Calculated properties

Within SevenNet-l3i5 (machine-learned potential), SmKTe2 in R-3m is found to have a volume of 37.5 Å³ per atom.

Ni4Nb in I4/m was studied in MS2, where its theoretical band gap equals 0.00 eV.

Al5Hf in Cmmm (+2% [001] uniaxial strain, lateral dimensions fixed) was studied in r²SCAN, where its density of states within about 0.2 eV of the Fermi level equals 0.532 states/eV per atom, its energy relative to the unstrained cell equals 2.983 meV/atom and its uniaxial stress, positive in tension equals 2.968 GPa.

VSSe in P6_3mc was studied in r2SCAN+D3(BJ), where its density of states within about 0.2 eV of the Fermi level equals 0.478 states/eV per atom, its spin polarisation near the Fermi level equals 82.60 % and its largest spin moment on one atom equals 1.178 μB.